DFT results

Q: What does r²SCAN+rVV10 give for Ba₃GaBi (C2/m, No. 12)?
A: The shear modulus G is 9.8 GPa, the elastic modulus is 25.5 GPa, the Poisson's coefficient ν is 0.29, the D_calc is 5.48 g/cm³, the bulk modulus (K) is 19.7 GPa and the universal anisotropy index A^U is 0.85.

Q: What does r2SCAN give for IrPtZn2 (P4/mmm)?
A: The shear modulus G is 75.8 GPa, the elastic modulus is 203 GPa, the Poisson's coefficient ν is 0.34, the D_calc is 15.6 g/cm³, the bulk modulus (K) is 215 GPa and the universal anisotropy index A^U is 1.4.

Q: What does r2SCAN give for SrCa2LaRh (P4/mmm)?
A: The shear modulus G is 16.3 GPa, the elastic modulus is 41.6 GPa, the Poisson's coefficient ν is 0.28, the D_calc is 3.67 g/cm³, the bulk modulus (K) is 29.8 GPa and the universal anisotropy index A^U is 0.41.

Q: What does r²SCAN+U give for LiCeO₂ (P2₁/c, No. 14)?
A: The shear modulus G is 54.8 GPa, the elastic modulus is 141 GPa, the Poisson's coefficient ν is 0.29, the D_calc is 5.85 g/cm³, the bulk modulus (K) is 106 GPa and the universal anisotropy index A^U is 0.62.

Q: What does r2SCAN give for Pt₂Ge₅ (C2/c, No. 15)?
A: The shear modulus G is 54.6 GPa, the elastic modulus is 143 GPa, the Poisson's coefficient ν is 0.31, the D_calc is 10.1 g/cm³, the bulk modulus (K) is 123 GPa and the universal anisotropy index A^U is 1.5.

Task: estimate the r2SCAN result for HfTi₂AuC (P4/mmm, No. 123).
Answer: shear modulus G 118 GPa, elastic modulus 291 GPa, Poisson's coefficient ν 0.23, D_calc 10.4 g/cm³, bulk modulus (K) 180 GPa and universal anisotropy index A^U 0.20

Task: estimate the r2SCAN result for La₂Pd₃AgAl₄ (P4̄m2, No. 115).
Answer: shear modulus G 19.6 GPa, elastic modulus 55.1 GPa, Poisson's coefficient ν 0.41, D_calc 6.71 g/cm³, bulk modulus (K) 98.7 GPa and universal anisotropy index A^U 3.9

Q: What does r2SCAN give for TaRuRhIr (Pmmm, No. 47)?
A: The shear modulus G is 177 GPa, the elastic modulus is 447 GPa, the Poisson's coefficient ν is 0.26, the D_calc is 16.5 g/cm³, the bulk modulus (K) is 313 GPa and the universal anisotropy index A^U is 0.60.